Calculated properties

[GGA-PBE] Cs4PdAu2 [I-42d, no. 122]: net moment = 0.0 μB per atom
[GGA-PBE] TaMnNi2 [I-4m2]: largest atomic moment = 2.67 μB, magnetisation = 0.69 T, size of the spin polarisation at Fermi level = 58 %, lead of parallel spins over the best other order = 60 meV per magnetic atom